Simulation summary

[DFT (r2SCAN)] Bi6IrO12 (R-3): bulk modulus = 76 GPa
[a fit to the RPA's screening (on r2SCAN's bands)] rhombohedral Li7TaO6 (R3): inverse range of the screening = 1.36 Å⁻¹
[DFT (PBEsol)] cubic TiV2O4 (Fd-3m), temperature: 300 (remark: without scattering by spins): lattice thermal conductivity in its best direction at 300 K by the Boltzmann equation in PBEsol = 2.24 W/(m K), mean lattice thermal conductivity with one isotope of each element at 300 K by the Boltzmann equation in PBEsol = 2.24 W/(m K), lattice thermal conductivity along a at 300 K by the Boltzmann equation in PBEsol = 2.24 W/(m K), lattice thermal conductivity along b at 300 K by the Boltzmann equation in PBEsol = 2.24 W/(m K), lattice thermal conductivity along c at 300 K by the Boltzmann equation in PBEsol = 2.24 W/(m K)
[a learned potential, in random cells that it relaxed and DFT didn't] trigonal Hf3NbAl2C2 (P3m1), pair: Hf Nb: ordering energy by a learned potential, in cells that it relaxed and DFT didn't = -6 meV per atom
[r2SCAN0, of the electrons alone, at long wavelengths] YZrF7 (P21): birefringence = 0.011, refractive index = 1.445
[DFT (r2SCAN)] orthorhombic Pu2Ir2Zn (Immm): calculated band gap = 0.0 eV
[DFT (r2SCAN)] orthorhombic PdZnIn (Cmcm): resistivity at 300 K = 12 μΩ cm
[DFT (r2SCAN)] CdZn4Se5 (I-4m2), (001) surface: surface energy = 0.6 J/m²
[r2SCAN+rVV10] cubic NbMo3 (Fm-3m), (210) face: surface energy = 3.6 J/m²
[DFT (r2SCAN)] tetragonal FePd2Pt5 (I4/mmm): density = 17.33 g/cm³, energy above competing phases = -11 meV/atom, cohesive energy = 5.35 eV/atom, states at Fermi level = 0.79 per eV per atom
[r2SCAN+D4] Li2V4O11 (C2): density = 3.41 g/cm³, energy above competing phases = 4 meV/atom
[hybrid DFT (HSE06)] Li2TiCl6 (P-31m): calculated band gap = 3.4 eV
[hybrid DFT (HSE06)] CaAl2O4 (Fd-3m): lattice thermal conductivity in its best direction at 300 K by the Boltzmann equation in HSE06 = 8.44 W/(m K)
[PBEsol against the same mixture relaxed again] cubic Fe7InN2 (Fm-3m), compare: mixture: energy in PBEsol above the mixture of its competing phases = 11 meV per atom
[DFT (r2SCAN)] monoclinic AgV3O8 (P21/m): volume = 12 Å³ per atom
[DFT (HSE06)] wolframite-type MnMoO4, start: HSE06: band gap of the HSE06 run from which G0W0 starts = 2.52 eV